r2SCAN gives Mn substituting for Cu (5-fold site) in Sr2AgCu3P4 (space group C222) (1 in 9) a substitution energy of -0.24 eV.

LDA predicts that the point defect As_P (site 1 of 2) in La4SbP2Se (space group P2/m) (1-in-8 replacement) has a density of states N(E) averaged over approximately E_F ± 0.4 eV of 0.293 states/eV per atom.

SevenNet-0 (machine-learned potential) gives La2YScO6 (010) (space group P2_1/c) (5.9 Å thick film) a surface energy γ of 0.92 J m-2.

r²SCAN+rVV10 gives CdHgOSe (100) (space group Pca2_1) (10.0 Å thick film) a calculated VBM–CBM gap of 0.65 eV.

PBEsol predicts that the point defect Li_Co in full-Heusler MnCo2Ge (1-in-16 replacement) has an a-axis length of 5.653 angstrom, a mean dopant-site bond length (CN = 8) of 2.444 angstrom and a per-atom volume change ΔV/V_0 of 0.011 %.

HSE06 predicts that Ta2Nb4VN7 (space group P-6m2) has a calculated gap between the highest occupied and lowest unoccupied levels of 0.000 eV.

HSE06 gives the point defect Re_Pd (site 2 of 2) in TiAl3-type Pd3In (1-in-24 replacement) (remark: doubtful: it includes the strain energy of another functional's geometry) a substitution energy of 3.27 eV.

PBEsol gives YNbIr2Sb2 (space group Pmn2_1) a polycrystalline transverse sound velocity of 2.489 km/s and a Debye temperature (elastic) of 299.9 K.

HISS gives the (10-11) surface of Hg (space group P63/mmc) (10.0 Å film) a calculated VBM–CBM gap of 0.00 eV. When bulk Hg (solid, R-3m) is measured, the band gap is 0 eV (a metal, no gap).

LDA gives TaNiAl2 (space group P4/mmm) (remark: doubtful: it includes the strain energy of another functional's geometry) an E_form of -0.48 eV per atom.

PBEsol+SOC predicts that Sc2FePt (110) (space group P4/mmm) (9.0 Å thick film) has an electron work function of 3.60 eV.

PBEsol gives the point defect Zn_Pt (q = 0) in NbRhPtZn (space group I-4m2) (32 atoms/cell) a density of states N(E) averaged over approximately E_F ± 0.4 eV of 0.484 states/eV per atom.